Calculated properties

Crystal & Space group & Case & Method & Remark & Result \\
\hline
Al3Zr & I4/mmm & free-standing 1.22 nm thick (101) film, D023 structure, 25 atomic layers, both faces Al-terminated and cut 0.49 Å above the next Al layer, 300 K, current along [010] & PBEsol + non-self-consistent spin-orbit coupling on rescaled r2SCAN geometries & not checked against measurements & ballistic conductance per width (Fermi level shifted by -0.2 eV) 6.85 G₀/nm; ballistic conductance per width (Fermi level shifted by -0.1 eV) 6.77 G₀/nm; ballistic conductance per width (Fermi level shifted by +0.1 eV) 5.22 G₀/nm; ballistic conductance per width (Fermi level shifted by +0.2 eV) 5.08 G₀/nm \\
ditantalum silicide & I4/mcm & free-standing 0.41 nm thick (100) film, 4 atomic layers, both faces Si-terminated, 300 K, current along [001] & PBEsol + non-self-consistent spin-orbit coupling on rescaled r2SCAN geometries & not checked against measurements & ballistic conductance per width 4.23 G₀/nm; ballistic conductance per cross-sectional area 0.801 ×10¹⁵ S/m²; ratio to the bulk's ballistic conductance per area 2.47; ratio to the bulk's conductivity (at the same constant relaxation time) 2.34 \\
molybdenum phosphide & P6̄m2 & free-standing 0.65 nm thick (11-20) film, 4 atomic layers, with 5.6 O atoms/nm² adsorbed in an ordered layer on the top face, 300 K, current along [1-100] & PBEsol on rescaled r2SCAN geometries & not checked against measurements; a lower magnetic state may have been missed; functionals differ widely on its moments & ballistic conductance per width (Fermi level shifted by -0.2 eV) 2.20 G₀/nm; ballistic conductance per width (Fermi level shifted by -0.1 eV) 1.48 G₀/nm; ballistic conductance per width (Fermi level shifted by +0.1 eV) 2.56 G₀/nm; ballistic conductance per width (Fermi level shifted by +0.2 eV) 3.10 G₀/nm \\
palladium monosilicide & Pnma & free-standing 0.61 nm thick (001) film, 8 atomic layers, both faces Si-terminated and cut 0.73 Å above the next Pd layer, 300 K, current along [100] & DFT (r2SCAN) & not checked against measurements & ballistic conductance per width 2.76 G₀/nm; ballistic conductance per cross-sectional area 0.349 ×10¹⁵ S/m²; ratio to the bulk's ballistic conductance per area 0.577; ratio to the bulk's conductivity (at the same constant relaxation time) 0.227 \\
niobium arsenide & I4₁md & free-standing 4.12 nm thick (001) film, 28 atomic layers, unlike faces with the top one Nb-terminated, 300 K, current along the more conductive in-plane <100> axis & PBEsol on rescaled r2SCAN geometries & not checked against measurements & ballistic conductance per width 10.2 G₀/nm; ballistic conductance per cross-sectional area 0.193 ×10¹⁵ S/m²; ratio to the bulk's ballistic conductance per area 3.55; ratio to the bulk's conductivity (at the same constant relaxation time) 2.59; share of the ballistic conductance in the majority spin channel 51 % \\
hafnium nitride & Fm3̄m & free-standing 2.99 nm thick (111) film, 23 atomic layers, both faces Hf-terminated, 300 K, current along [1-21] & RPBE on rescaled r2SCAN geometries & not checked against measurements; a slightly lower magnetic state may exist & ballistic conductance per width 27.5 G₀/nm; ballistic conductance per cross-sectional area 0.705 ×10¹⁵ S/m²; ratio to the bulk's ballistic conductance per area 0.622; ratio to the bulk's conductivity (at the same constant relaxation time) 0.352 \\
Ru₂Si & Pnma & free-standing 0.8 nm thick (010) film, 4 atomic layers, 300 K, current along [001] & PBEsol + non-self-consistent spin-orbit coupling on rescaled r2SCAN geometries & not checked against measurements & ballistic conductance per width 3.03 G₀/nm; ballistic conductance per cross-sectional area 0.294 ×10¹⁵ S/m²; ratio to the bulk's ballistic conductance per area 0.577; ratio to the bulk's conductivity (at the same constant relaxation time) 0.393 \\
titanium & P6₃/mmc & free-standing 0.67 nm thick (10-11) film, 6 atomic layers, both faces Ti-terminated and cut 0.37 Å above the next layer, 300 K, current along [11-2-3] & DFT (r2SCAN) & not checked against measurements; magnetic here, unlike the bulk, perhaps spuriously; functionals differ widely on its moments; very sensitive to the Fermi level & ballistic conductance per width (Fermi level shifted by -0.2 eV) 3.72 G₀/nm; ballistic conductance per width (Fermi level shifted by -0.1 eV) 3.34 G₀/nm; ballistic conductance per width (Fermi level shifted by +0.1 eV) 1.40 G₀/nm; ballistic conductance per width (Fermi level shifted by +0.2 eV) 1.10 G₀/nm \\
Os2Al3 & I4/mmm & free-standing 2.2 nm thick (110) film, 10 atomic layers, 300 K, current along [1-10] & RPBE on rescaled r2SCAN geometries & not checked against measurements & ballistic conductance per width 14.2 G₀/nm; ballistic conductance per cross-sectional area 0.494 ×10¹⁵ S/m²; ratio to the bulk's ballistic conductance per area 0.887; ratio to the bulk's conductivity (at the same constant relaxation time) 0.514 \\